| Crystal | Symmetry | System | Theory | Remark | Result |
|---|---|---|---|---|---|
| C2H2* → 2 CH* step on the Al/Co-terminated CoAl(110) surface at a precoverage of 4.4 CO per nm² | - | surface cell area 0.91 nm² | harmonic transition-state theory on optB88-vdW//rev-vdW-DF2 | the same calculation in rev-vdW-DF2 missed its lab check on clean surfaces' barriers; any barrier to entering the layer is left out | log10 of the reaction probability per collision from the gas (300 °C, if the layer doesn't block it) 0.0 |
| an N vacancy near the interface of pseudomorphic Al0.25Ga0.75N on GaN(0001) | - | 6.2 Å into the GaN from interface 2, the N face, (000-1), of GaN against Al0.25Ga0.75N, total charge +2, reaction: H in the N vacancy → the vacancy + H on a nearby anion | r2SCAN + transition-state theory with a kT/h prefactor | one path at one site in one model; the products have a lower arrangement; not checked against measurements | log10 of the zero-point-corrected reverse rate per second (at 125 °C) 5.2; log10 of the zero-point-corrected reverse rate per second (at 400 °C) 8.6 |
| isolated In adatom at the B-type step (triangular microfacet) on Ag(111) | - | - | RPBE | the same calculation in r2SCAN+rVV10 missed its lab check on barriers | hopping barrier on the upper terrace 0.029 eV; hopping barrier along the step's foot 0.159 eV; barrier for descending the step by a hop, from its upper edge 0.222 eV; Ehrlich-Schwoebel barrier by a hop (descent saddle less terrace saddle) 0.187 eV; barrier for descending the step by exchange, from its upper edge 0.099 eV; Ehrlich-Schwoebel barrier by exchange (descent saddle less terrace saddle) 0.063 eV |
| an O vacancy with added H near the interface of SiO2 on Si(001) | - | 0.5 Å into the amorphous SiO2 from interface 1 | HSE | one site in one model; the defect moves or rebonds away from this site; not checked against measurements | binding energy (positive if bound) relative to interstitial H 2.3 Å into the amorphous SiO2 (Fermi level at the CBM of Si) 0.22 eV |
| hydroxylated (101) face of α-cristobalite SiO2 with 4.9 OH nm⁻² present as single silanols | - | band of the O-H stretch of hydrogen-bonded OH bonded to Si (the lower in wavenumber of 2 such; one mode per cell) at the reacting site after the step Si-O-H* + HfCl4 → Si-O-HfCl3* + HCl (earlier: SiCl4 binds at O-H and loses Cl as HCl, then H2O replaces the grafted group's Cl with OH, releasing HCl (three times)), cell area 1.6 nm² | r2SCAN+rVV10 | not checked against measurements; the product may have lower forms | infrared intensity (per cell, field normal to the surface) 28 km/mol |
| tetragonal SrTiO3 | I4/mcm | Mg on Ti's site next to a vacancy of O, charge +1, spin 1/2, on the O site with 4 Sr and 2 Ti at a mean 2.49 Å, about C1 symmetry, nucleus: O with 2 Ti at 1.90 to 2.05 Å and 2 Sr at 2.62 to 2.68 Å, 2.85 Å from the atom with the most spin | HSE | this charge is never the stable one; some of the distortion may be the host's own | isotropic ¹⁷O hyperfine coupling a -4.78 MHz; axial ¹⁷O hyperfine coupling b (A∥ = a + 2b) -5.29 MHz; quadrupole coupling eQVzz/h of ¹⁷O -1.37 MHz; field-gradient asymmetry η 0.82; net spin on the atom (in its Voronoi cell) 0.030 electrons; net s spin on the atom (in its PAW sphere) 0.001 electrons |
| NiSi | Pnma | random distribution of Sb on the Si sublattice, defect-to-lattice-site ratio 3.1:100, corresponding to 6% of the silicon positions | r2SCAN on PBEsol geometries | - | density of states at the Fermi level 0.27 states/(eV atom) |
| a 2-atom Au cluster on bare NiAl(110) | - | lowest form found, unreacted with the surface | RPBE | the same calculation in r2SCAN+rVV10 missed its lab check | binding energy per atom against isolated adatoms (positive if bound) 0.01 eV; energy to detach one atom as an isolated adatom 0.03 eV; energy per atom relative to the bulk metal -0.16 eV; binding energy per atom against free atoms (positive if bound) 2.62 eV |